PBE0-D3(BJ) gives the gas-phase reaction GeH3(OSiMe3) → GeH2 + SiMe3(OH) (remark: not checked against measurements) an activation entropy at 298 K and 1 bar (one step) of -1 J/(mol K).
DFT (PBEsol) gives the band of the C-C stretch of CH bonded to two C and Co (the lower in wavenumber of 2 such; one mode per cell) at the reacting site after the step CoCp(CO)2 → Co(C5H5)(CO)* + CO* on clean Ru(0001) surface (1.0 nm² cell) (remark: the product may have lower forms) a mean length of the stretching bonds of 1.430 Å.
transition-state theory on RPBE//r2SCAN+rVV10 gives the ligand transfer F* + B(CH3)3 → CH3* + BF(CH3)2, which hands CH3 to a top Al atom (originally bonded to 2 O and 2 F) on amorphous Al2O3 with 7.2 F per nm² (1.11 nm² cell) (remark: r2SCAN+rVV10 missed its lab check on barriers; one patch of a glass that a learned potential made; the surface is metastable, as it has a lower form) a log10 of the rate of crossing the barrier in s⁻¹ (from the gas at 1 Torr, per free site, 150 °C) of -12.1, a log10 of the rate of crossing the barrier in s⁻¹ (from the gas at 1 Torr, per free site, 250 °C) of -9.9 and a log10 of the rate of crossing the barrier in s⁻¹ (from the gas at 1 Torr, per free site, 350 °C) of -8.3.
r2SCAN+rVV10 predicts that one H2O molecule on free-standing graphene with a six-atom hole (one ring) (remark: r2SCAN+rVV10 missed its lab check on the few such cases measured; one such state, which may not be the lowest) has an energy relative to the free gas (dissociated and chemisorbed) of -6.91 eV.
HSE06 on r2SCAN+rVV10 geometries predicts that polar orthorhombic ZrO<sub>2</sub> (space group Pca2_1) with 3.12% of the cations replaced by Y and 1.56% of the anions replaced by Cl (stress-free, one quasi-random Zr31YO63Cl cell, uniform polarization reversal through the tetragonal structure) has a calculated band gap (at the transition state) of 5.6 eV.
RPBE on r2SCAN geometries predicts that Fe migration by the vacancy mechanism in ZrN (Fm-3m) (on N's site, paired with a vacancy of N, rich limits set by the pure elements or spontaneous vacancies, ignoring other compounds) (remark: the same calculation in r2SCAN missed its lab check; diffusion in real samples may be far faster) has an activation energy of diffusion with equilibrium vacancies (Zr-rich) of 2.47 eV and an activation energy of diffusion with equilibrium vacancies (N-rich) of 4.44 eV.
DFT (r2SCAN) predicts that an O atom (bonded to 3 In and 1 Zn; 3.67 Å from the defect) at interstitial H (charge -1; as a hydroxyl; nearest metals Zn at 2.6 Å, In at 2.7 Å, Ga at 2.8 Å, Zn at 2.8 Å and In at 2.8 Å) in amorphous In-Ga-Zn oxide (In:Ga:Zn = 5:1:6) (remark: not checked against measurements; a learned potential made the glass; it may ionize in a larger cell; metals trap two of the electrons, and in HSE06 such forms are almost never as stable as charge +1; without the cell's charged background, about 0.2 eV higher per unit of positive charge; with the core hole its sign may differ) has an initial-state O 1s binding-energy shift (relative to its element's mean in the defect-free film) of -0.11 eV and an initial-state O 1s binding-energy shift (relative to the same atom without the defect) of -0.13 eV.
PBEsol ΔSCF on r2SCAN+rVV10 geometries predicts that a C atom (in C6H17HfN2O; bonded to 3 H and C; one of 2 alike) of the adsorbed product of the step O-Hf(NEtMe)3* + H2O → O-Hf(NEtMe)2(OH)* + HNEtMe (earlier: Hf(NEtMe)4 binds at O-H and loses NEtMe as HNEtMe) on amorphous HfO<sub>2</sub> with 6.7 OH groups/nm² (coverage 0.84 per nm²) (remark: not checked against measurements; one small patch, and a learned potential made the glass; the product may have lower forms) has a core-level C 1s binding-energy shift (relative to C bonded to 3 H and C in gaseous Hf(NEtMe)4) of -0.98 eV.
RPBE//rev-vdW-DF2 predicts that the reaction Ru(Me-amd)2(CO)2(g) + Al(CH3CH(CH2)CH3)3(g) → RuAl(s) + 3 CH3C(CH2)CH3(g) + 4/3 CH3CCH(g) + 4 HCN(g) + 2 CO(g) + 35/6 H2(g) (Me-amd: N,N'-dimethylacetamidinate) (remark: this method missed its lab check, putting depositions too far uphill) has an electronic reaction energy of 9.73 eV, a reaction free energy with each gas at 1 bar (200 °C) of -1.90 eV, a reaction free energy with each gas at 1 bar (300 °C) of -3.93 eV and a reaction free energy with each gas at 1 bar (400 °C) of -5.96 eV.
r2SCAN on HSE06 geometries gives an Au substitutional on In (Au<sub>In</sub>) in bixbyite indium oxide (charge +1, spin 1/2, on the In site with 6 O at a mean 2.18 Å, about Ci symmetry, nucleus: Au with 6 O at 2.03 to 2.27 Å, part of the defect and with the most spin) (remark: this charge is never the stable one) a net spin on the atom (in its Voronoi cell) of 0.373 electrons.
DFT (r2SCAN) predicts that a Zn atom (bonded to 4 O; 3.88 Å from the defect) (the lower in shift of 2 such) at an O vacancy (charge 0; the missing O was bonded to 4 Zn; nearest metals Zn at 1.5 Å, Zn at 1.5 Å, Zn at 1.9 Å, Zn at 2.4 Å and Zn at 3.4 Å) in amorphous Ga-Zn-O with Ga:Zn = 1:5 (remark: not checked against measurements; a learned potential made the glass; with the core hole its sign may differ) has an initial-state Zn 1s binding-energy shift (relative to its element's mean in the defect-free film) of -0.64 eV and an initial-state Zn 1s binding-energy shift (relative to the same atom without the defect) of -0.03 eV.
DFT (PBEsol) gives a (100) superlattice of rutile TiO2 and HfO2 (7 and 1 cation planes in turn, stress-free, space group P2) (remark: not checked against measurements; the rutile cell can't hold a distortion that may lower it) a calculated band gap of 2.0 eV.
ωB97X-D3(BJ) gives the reactant complex of the gas-phase ligand exchange ScCl3 + Si(CH3)3(N(CH3)2) → Sc(N(CH3)2)Cl2 + SiCl(CH3)3 (singlet) a Sc-Cl distance (bond that the reaction breaks) of 2.31 Å, a Sc-Cl Mayer bond order (bond that the reaction breaks) of 0.99, a Si-N distance (bond that the reaction breaks) of 1.82 Å, a Si-N Mayer bond order (bond that the reaction breaks) of 0.77, a Sc-N distance (bond that the reaction forms) of 2.22 Å and a Sc-N Mayer bond order (bond that the reaction forms) of 0.45.
DFT (r2SCAN) gives an Ag substitutional on La (Ag<sub>La</sub>) in cubic lanthanum oxide (on the 24d site with 6 O neighbours at a mean 2.45 Å) (remark: this charge state isn't settled) a distance from the Ag atom to its nearest neighbour, O (charge +3) of 2.03 Å, a displacement of the Ag atom from the lattice site (charge +3) of 0.90 Å, a distance from the Ag atom to its nearest neighbour, O (charge 0) of 2.05 Å, a displacement of the Ag atom from the lattice site (charge 0) of 0.90 Å, a distance from the Ag atom to its nearest neighbour, O (charge -1) of 2.15 Å and a displacement of the Ag atom from the lattice site (charge -1) of 0.67 Å.
rev-vdW-DF2 gives the reaction 2 Ni(iPr-dad)2(g) + 5 Al(CH3)2Cl(g) → Ni2Al3(s) + 3/2 AlCl3(g) + 1/2 AlCl(g) + 17 C2H2(g) + 8 HCN(g) + 26 H2(g) (iPr-dad: 1,4-diisopropyl-1,4-diazabutadiene) (remark: this method missed its lab check, putting depositions too far uphill) an electronic reaction energy of 62.59 eV, a reaction free energy with each gas at 1 bar (200 °C) of 24.84 eV, a reaction free energy with each gas at 1 bar (300 °C) of 18.48 eV and a reaction free energy with each gas at 1 bar (400 °C) of 12.04 eV.
LDA on PBEsol geometries predicts that carbon atoms inserted at random interstitial positions in cubic cobalt disilicide (CoSi<sub>2</sub>) (Fm-3m, cubic) (12.1 per 100 lattice sites, begun on the site that a DFT search chose, begun with parallel moments) (remark: the interstitials may not be on their most stable site; many defects may have changed form on relaxing; some light atoms bonded to each other; not fully relaxed) has a density of states at the Fermi level of 0.28 states/(eV atom).